Calculated properties

rev-vdW-DF2//r2SCAN+rVV10 run on hydroxylated monoclinic HfO2(001), with 7.6 bridging OH per nm², after replacing 7.6 OH per nm² by Br, removal of one surface atom as HfBr4(g), 1.05 nm² supercell (remark: not checked against measurements; an upper bound) finished: removal energy (at the easiest site found, with any ligands taken from the surface) = 1.90 eV
RPBE on rescaled r2SCAN geometries run on Cu in Fm-3m, free-standing 0.62 nm thick (111) film, 3 atomic layers, with 9 Cl atoms/nm² adsorbed in an ordered layer on the top face, 300 K, current along [10-1] (remark: not checked against measurements; the adsorbed atoms are so close that they probably repel and overlap) finished: ballistic conductance per width = 7.20 G₀/nm, ballistic conductance per cross-sectional area = 0.877 ×10¹⁵ S/m², ratio to the bulk's ballistic conductance per area = 0.784, ratio to the bulk's conductivity (at the same constant relaxation time) = 0.559, ratio to the clean film's ballistic conductance (along the same crystal direction) = 0.723
PBE0-D3(BJ)/SMD//B3LYP-D4 with no outer waters run on aqueous conversion of [Pb(NH2OH)2(H2O)3]²⁺ (roughly square pyramidal, singlet, ligand bound by 1 O on N and 1 amine N, protonated at O on N and amine N) to [Pb(NH2OH)2(H2O)]²⁺ (trigonal pyramidal, singlet, ligand bound by 2 O on N, protonated at amine N ×2), balanced by liquid water; ligand, in any protonation state: hydroxylamine (remark: not checked against measurements) finished: standard Gibbs energy change at 25 °C = 0.6 kJ/mol
CCSD(T)//ωB97X-D3(BJ) run on dissociative electron ionisation of an isolated SiFBrI2 molecule giving neutral SiFBrI, I⁺ and 2 outgoing electrons (remark: not checked against measurements) finished: thermochemical threshold energy at 0 K = 13.26 eV
transition-state theory on PBE0-D3(BJ) run on the gas-phase reaction Y(OiPr)3 → Y(OH)(OiPr)2 + propene (remark: not checked against measurements) finished: log10 of the high-pressure rate constant in s⁻¹ (200 °C) = -17.2, log10 of the high-pressure rate constant in s⁻¹ (300 °C) = -11.9, log10 of the high-pressure rate constant in s⁻¹ (400 °C) = -8.1
DD-RSH-CAM run on cuprite red copper oxide, Hf_Cu center (remark: this charge state isn't settled) finished: distance from the Hf atom to its nearest neighbour, O (charge +2) = 1.97 Å, displacement of the Hf atom from the lattice site (charge +2) = 1.24 Å
transition-state theory on HSE06-D3(BJ)//r2SCAN+rVV10 run on a-Si2N2O with NH2, OH and NH surface densities of 1.7, 3.4 and 3.4 nm⁻², reaction N-H* + MoF6 → N-MoF5* + HF, surface cell area 1.18 nm², p = 10 Pa (remark: r2SCAN+rVV10 missed its lab check on sticking probabilities; includes a surface proton's move; its edge-sharing tetrahedra may be unusually reactive; one patch of a glass that a learned potential made; other bonds change too; the adsorbed by-product has given its proton to another atom; the slab has a lower form; with estimated vibrations) finished: log10 of the net rate per site in s⁻¹, ignoring competing reactions (150 °C) = -0.5, log10 of the net rate per site in s⁻¹, ignoring competing reactions (250 °C) = -0.7, log10 of the net rate per site in s⁻¹, ignoring competing reactions (350 °C) = -0.8, log10 of the net rate per site in s⁻¹, ignoring competing reactions (450 °C) = -0.9
r2SCAN+rVV10 run on Mo(C6H6)2 on the TiN(111) surface passivated by a complete layer of NH where the next N layer would be, molecular adsorption, coverage 1.08 nm⁻² (remark: an idealized termination) finished: deformation energy of the surface = 0.04 eV, deformation energy of the adsorbate = 0.00 eV, interaction energy of the deformed adsorbate and surface = -0.67 eV, nonlocal dispersion term of the adsorption energy = -0.53 eV